DFT results

We ran DFT (PBEsol) on MnSbO2I (P21/m) (remark: not the ground state) and found that its mean electron effective mass is 0.96 electron masses.

When HgBa3N2O (P4/mmm, #123) is calculated with r2SCAN meta-GGA, the mean electron effective mass is 0.42 electron masses.

When LiTiPdAl (F-43m) is calculated with DFT (PBEsol), the mean electron effective mass is 2.14 electron masses.

We ran r2SCAN+rVV10 on SnCd2GeP4 (I-4, #82) and found that its mean electron effective mass is 0.09 electron masses.

We ran DFT (PBEsol) on the beryllium zinc cadmium sulfide BeZnCd2S4 (P-42m, #111) and found that its mean electron effective mass is 0.19 electron masses.

We ran DFT (PBEsol) on ZnAg2SiTe4 (I-4, #82) and found that its mean electron effective mass is 0.07 electron masses.

When the cesium beryllium phosphide CsBe4P3 (P4/mmm, #123) is calculated with DFT (PBEsol), the mean electron effective mass is 0.35 electron masses.

We ran DFT-LDA on Sc2AsPO6 (R3m) and found that its mean electron effective mass is 1.87 electron masses.

We ran DFT (PBEsol) on Mg2Si2P3As (C2, #5) and found that its mean electron effective mass is 0.35 electron masses.

When LuLiSeTe (P3m1, #156) is calculated with r2SCAN meta-GGA (remark: doubtful), the mean electron effective mass is 0.73 electron masses.

We ran LMBJ on AlZn2AgSO3 (Cm, #8) and found that its mean electron effective mass is 0.34 electron masses.

We ran rev-vdW-DF2 on Zn5STe4 (R3m, #160) and found that its mean electron effective mass is 0.09 electron masses.

We ran WC on KRb5O2Te (P4/mmm, #123) and found that its mean electron effective mass is 0.36 electron masses.

When Pb3CaTe2Br4 (Pm, #6) is calculated with TASK, the mean electron effective mass is 0.46 electron masses.

We ran HLE16 on Al5P2As3 (R3m, #160) and found that its mean electron effective mass is 0.43 electron masses.

We ran EV93 on the cesium gold chloride Cs2AuCl (Fm-3m, #225) and found that its mean electron effective mass is 0.50 electron masses.

We ran DFT (PBEsol) on Ag2RbKCs2Sb2 (Pm, #6) and found that its mean electron effective mass is 0.56 electron masses.

We ran MS2 on TiSiO4 (I-4m2, #119) (remark: doubtful) and found that its mean electron effective mass is 1.13 electron masses.

We ran DFT-LDA on Al2Ga2Te3S3 (Cm, #8) (remark: doubtful) and found that its mean electron effective mass is 0.34 electron masses.

We ran r2SCAN+D3(BJ) on Bi6S2Se2Te5 (C2/m) and found that its mean electron effective mass is 0.16 electron masses.

We ran vdW-DF-C09 on Cd3Se2Te (I-4m2, #119) and found that its mean electron effective mass is 0.05 electron masses.

We ran HSE06 hybrid DFT on the zinc indium aluminum sulfide ZnInAlS4 (I-4, #82) and found that its mean electron effective mass is 0.25 electron masses.

We ran mTASK on the rubidium silver fluoride RbAgF2 (R-3m, #166) and found that its mean electron effective mass is 1.42 electron masses.

We ran optB88-vdW on the strontium calcium arsenide SrCa2As2 (P-3m1, #164) and found that its mean electron effective mass is 0.68 electron masses.